Compound	Space group	Functional	Remark	Result
Bi4GeS7	Cm	HSE06 + spin-orbit coupling	-	average electron effective mass 0.25 mₑ
TlHSeO4	No. 11	DFT-r2SCAN	-	electron DOS effective mass 0.74 mₑ; effective DOS Nc (T = 300 K) 1.6e+19 per cm³; energy distance from the lowest conduction band to the next 0.00 eV; mh* 2.1 mₑ; valence-band density-of-states effective mass 6.4 mₑ; effective DOS Nv (T = 300 K) 4e+20 per cm³
Rb3MgCd2Br9	P-3m1	r²SCAN+rVV10	-	shortest Mg–Br bond length 2.65 Å; shortest Cd–Br bond length 2.73 Å; shortest Rb–Br bond length 3.81 Å
VF2 (vanadium(II) fluoride)	No. 136	r²SCAN+U	-	average electron effective mass 0.58 mₑ
In2GaAlSe6	C2/c	DFT-r2SCAN	-	r2SCAN band gap without spin-orbit coupling 1.05 eV
KPbFe2I8	No. 1	r²SCAN+U+rVV10	-	E_hull 80 meV atom⁻¹; crystal density 4.53 g/cc; formation energy with SOC -0.576 eV/atom
C14 Laves phase CsNa2	-	DFT-r2SCAN	-	interband ε2 at 3 eV 0.63; interband ε2 at 5 eV 0.18
Nb4MoMn	No. 123	DFT-r2SCAN	-	interband ε2 at 0.5 eV 71; interband ε2 at 0.75 eV 41; interband ε2 at 1 eV 39; interband ε2 at 1.25 eV 43; interband ε2 at 1.5 eV 36; interband ε2 at 2 eV 33
beta-potassium ditelluride	-	r²SCAN + spin-orbit coupling	-	valence-band spin-splitting energy 0.00 meV; spin-splitting parameter α of the valence band 0.00 eV Å; conduction band spin-splitting energy 0.00 meV; spin-splitting coefficient αCB 0.00 eV Å
Y3IrGa5	P-62m	DFT-r2SCAN	metallic, and in good metals electrons carry most of the heat	bulk-to-shear modulus ratio 1.47; longitudinal wave velocity 4.91 km s⁻¹; transverse sound velocity 2.93 km s⁻¹; mean acoustic wave velocity 3.24 km s⁻¹; Debye temperature θD 357 K; glass limit of κ_lat 0.82 W/mK
ScWFe4	F-43m	DFT-r2SCAN	-	second-order elastic constant C11 267 GPa; second-order elastic constant C12 111 GPa; second-order elastic constant C44 100 GPa
YPtZn	No. 62	DFT-r2SCAN	-	volume 19.4 Å³/atom